Simulation summary

* rock salt LiCl(001) surface in #225, 7.7 Å slab: r²SCAN+D3(BJ) surface energy 0.32 J/m²
* Hf-Pd compound HfPd$_2$, (110) thin film, thickness: approx. 10 Å: DFT (PBE) lattice constant a 4.851 Å, lattice constant b 8.760 Å, mean distance to the nearest neighbour 2.721 Å, height between the outermost atoms 7.125 Å
* PdTa$_2$S$_3$TeSe$_2$, 2D sheet: MACE-MPA-0 (machine-learned potential) energy of mixing from PdTa2S3Se3 and PdTa2S3Te3 as such sheets -8.928 meV/atom
* iridium ruthenium selenide (IrRuSe$_4$) in #14: DFT (PBEsol) volume 17.6 Å³ per atom
* gold indium telluride (AuInTe$_2$) in #160, $\mathrm{Pt_{Au}}$, 1/7 substitution: MACE-MPA-0 (machine-learned potential) substitution energy 0.22 eV
* Al2SeS in Pmn21, (100) surface, 5.6 Å film: PBE0@PBE ionization potential 5.75 eV
* half-Heusler ZrCoSb(110) surface, 4.3 Å slab: MACE-MPA-0 (machine-learned potential) surface energy 1.50 J/m²
* S1 Sb2 Se1 Te1 in R3m, no. 160: PET-MAD-S 1.6+D3(BJ) (machine-learned potential) volume 27.8 Å³ per atom